RPBE run on Ti-site Zn at the (113) twin boundary in the C54 phase of TiSi2, areal solute density 1/0.72 nm⁻², indices referred to a cell with a < b < c (remark: not checked against measurements) finished: segregation energy from a substitutional site in bulk TiSi2 (negative if bound) (most stable site) = -1.53 eV
r2SCAN meta-GGA run on substitutional Ti on a Si site at the C54 TiSi2(001)/Ta-terminated WC-type TaN(0001) coincidence interface, substituting for Si 1.3 Å from the interface plane, one antisite atom per 1.38 nm², matched at 7:19 surface cells, rotated by 4.2°, TaN strained by -1.2% and -1.8%, with a the shortest axis and c the longest (remark: not checked against measurements; an idealized interface, with no sites tried inside the TaN; may depend strongly on the coverage; the host has moments that may be an artifact; the antisite atom relaxes over 1 Å off that site) finished: segregation energy from a substitutional site in bulk TiSi2 (negative if bound) = -1.00 eV